Simulation summary

1. Ca<sub>4</sub>Ag<sub>2</sub>InGa in R-3m, Si atom occupying a Ga lattice site, 1 in 4: r2SCAN meta-GGA length of lattice vector a 5.251 Å, lattice parameter c 25.73 Å, mean dopant-site bond length (CN = 8) 3.121 Å, relative change in mean atomic volume -0.418 %
2. Mn<sub>2</sub>CoPtNi<sub>8</sub> in P2/m: r2SCAN meta-GGA heat of formation -0.13 eV atom⁻¹
3. CrB-type MnB, Lu atom occupying a Mn lattice site, 12.5% Lu: HSE06 hybrid DFT density of states within about 0.4 eV of the Fermi energy 0.266 states/eV per atom, degree of spin polarisation around E<sub>F</sub> -33.71 %, net spin magnetisation per cell 26.2 μ_B, maximum local spin moment 3.901 μ_B
4. BaHfAs2O8 in P-3, Bi substituting for As, 1 in 6: SG4 substitution energy E<sub>sub</sub> 3.36 eV
5. SrAl<sub>4</sub>Ga<sub>2</sub> in Pmm2: HSE06 hybrid DFT calculated band-gap energy 0.00 eV
6. Al<sub>3</sub>BP<sub>2</sub>As<sub>2</sub> in Pmm2: AK13 calculated widest band gap in the vicinity of the Fermi level 1.457 eV, calculated E<sub>gap</sub> (HOMO-LUMO) 1.457 eV
7. (1 1 0) V<sub>5</sub>Cr<sub>3</sub> surface in P4/mmm, 6.1 Å film: HSE06 hybrid DFT density of states within about 0.2 eV of the Fermi energy 0.741 states/eV per atom
8. (11-20) Ca<sub>2</sub>AuO<sub>2</sub>Br surface in R-3m, 3.8 Å film: WC (remark: doubtful: it includes the strain energy of another functional's geometry) E<sub>surf</sub> 0.75 J m-2
9. (1 1 0) Zr<sub>3</sub>ZnO surface in Cmcm, 9.7 Å film: HSE03 (remark: doubtful: it includes the strain energy of another functional's geometry) E<sub>surf</sub> 1.91 J m-2
10. ZrMoHfTaC2N2 in C2/m: PET-MAD-S 1.6 (machine-learned potential) bulk modulus 245 GPa
11. CaH2F4 in Fddd, (010) surface, 12.6 Å film: MS-B86bl ionization energy 8.59 eV
12. (1 0 0) Cs<sub>2</sub>AsF<sub>5</sub> surface in I4mm, 13.2 Å film: HSE06 hybrid DFT calculated band-gap energy 5.86 eV
13. WP2 in Cmc21, Sn substituting for P (4-fold site), 1 in 24: r2SCAN meta-GGA length of lattice vector a 3.192 Å, lattice constant b 11.26 Å, lattice parameter c 5.026 Å, mean dopant–nearest-neighbour distance 2.404 Å, relative change in mean atomic volume 1.833 %
14. Ru2CuAl3 in Pmma: HSE06 hybrid DFT density of states within about 0.4 eV of the Fermi energy 0.335 states/eV per atom
15. ordered Si<sub>0.5</sub>Ge<sub>0.375</sub>Sn<sub>0.125</sub> in Amm2, neutral Si antisite on the Sn site, 32-atom cell, from the pure elements: AM05 (remark: doubtful: it includes the strain energy of another functional's geometry) formation energy E<sub>f</sub> -0.63 eV
16. (0 1 0) Sr<sub>2</sub>GaSbP surface in P2<sub>1</sub>/m, 6.6 Å film: DFT-LDA vacuum work function 3.47 eV
17. Ta<sub>2</sub>NbCN<sub>2</sub> in Cm, Hf atom occupying a Ta lattice site (site 2 of 4), 1 in 12: r2SCAN meta-GGA density of states within about 0.4 eV of the Fermi energy 0.416 states/eV per atom
18. (1 0 0) CaNiSb<sub>2</sub> surface in P4/nmm, 6.5 Å film: DFT-LDA (remark: doubtful: it includes the strain energy of another functional's geometry) E<sub>surf</sub> 0.92 J m-2
19. PbAt<sub>2</sub> in P6<sub>3</sub>mc: HSE06 hybrid DFT (remark: doubtful: it includes the strain energy of another functional's geometry) heat of formation -0.95 eV atom⁻¹
20. (10-10) TaWGe surface in P-62m, 18.3 Å film: HSE12 density of states within about 0.2 eV of the Fermi energy 0.302 states/eV per atom
21. B20 CoSi in P213, Nb substituting for Co, 1 in 16: MS-PBEl (remark: doubtful: it includes the strain energy of another functional's geometry) substitution energy E<sub>sub</sub> 2.74 eV
22. TiWRu<sub>3</sub>Co<sub>3</sub> in P4mm: r2SCAN meta-GGA length of lattice vector a 3.700 Å, lattice parameter c 7.410 Å
23. TiNb<sub>3</sub>Al<sub>8</sub> in Cm: MS-PBEl density of states within about 0.4 eV of the Fermi energy 0.428 states/eV per atom
24. (1 1 0) VCr<sub>3</sub> surface in Cmcm, 9.3 Å film: SOGGA density of states within about 0.2 eV of the Fermi energy 0.840 states/eV per atom
25. L12 Pt<sub>3</sub>Ag, Zn atom occupying a Pt lattice site, 1 in 24: r2SCAN meta-GGA substitution energy E<sub>sub</sub> -0.83 eV
26. Ge in P42/mnm, (100) surface, 11.2 Å film, hydrogen-capped: DFT (PBEsol) calculated direct gap E<sub>g</sub>,dir 1.654 eV
27. (1 0 1) PuIn surface in P4/mmm, 10.5 Å film: r2SCAN meta-GGA density of states within about 0.2 eV of the Fermi energy 1.219 states/eV per atom, degree of spin polarisation around E<sub>F</sub> 77.40 %, maximum local spin moment 5.610 μ_B
28. AuCoO2 in P63/mmc, neutral H interstitial, 32-atom cell, from the pure elements: HSE06 hybrid DFT (remark: doubtful: it includes the strain energy of another functional's geometry) formation energy E<sub>f</sub> 1.50 eV
29. Zr<sub>3</sub>Pt<sub>2</sub>PdZn<sub>3</sub> in P31m, Hg atom occupying a Zn lattice site, 1 in 9: DFT (PBEsol) substitution energy E<sub>sub</sub> 0.28 eV
30. MnAl<sub>2</sub> in Fddd, Si atom occupying an Al lattice site, 25% Si: DFT-LDA (remark: doubtful: the cells may differ in a second way, such as a distortion that only some of them made, so their differences needn't come from the stated change) density of states within about 0.4 eV of the Fermi energy 0.673 states/eV per atom, degree of spin polarisation around E<sub>F</sub> -9.09 %, net spin magnetisation per cell 2.005 μ_B, maximum local spin moment 1.214 μ_B
31. (1 1 0) Sr<sub>2</sub>Au<sub>2</sub>Bi surface in Cmmm, 13.5 Å film: DFT (PBEsol) E<sub>surf</sub> 0.87 J m-2
32. Sr<sub>3</sub>CaRu<sub>2</sub>O<sub>9</sub> in P2<sub>1</sub>/c, Ba atom occupying a Sr lattice site (site 3 of 3), 1 in 12: r2SCAN0 (remark: not the ground state) calculated widest band gap in the vicinity of the Fermi level 3.207 eV, calculated E<sub>gap</sub> (HOMO-LUMO) 3.207 eV, net spin magnetisation per cell 24 μ_B, maximum local spin moment 1.817 μ_B